First-principles data

[RPBE] Cu substituting for Al at the Σ7 (321)[-111] symmetric tilt grain boundary in CsCl-type NiAl, 1 solute atom per 0.92 nm² (remark: not checked against measurements): segregation energy at the most stable site, relative to a substitutional site in bulk NiAl (negative = favorable segregation) = -0.32 eV